First-principles data

r2SCAN+rVV10 predicts that the etch step *Ga + *NH2 + HF(g) → *Ga-F + NH3(g) (HF turning NH2 into NH3; once the site has reacted with 1 HF) on GaN(10-10) surface with one OH on every surface Ga atom and one H on every surface N atom (0.99 nm² cell) has a zero-point energy term in the adsorption energy of the pre-reaction complex of 0.05 eV and a zero-point contribution to ΔE_rxn from separated reactants to separated products of -0.03 eV.
r2SCAN+rVV10 predicts that the reaction EtSH → SEt* + H* (dissociative adsorption) on unpassivated Co(0001) surface (0.84 nm² cell) has a ZPE shift of the initial-state adsorption energy (before reaction) of 0.04 eV and a zero-point energy correction to the reaction energy from the separated reactants to the product of -0.02 eV.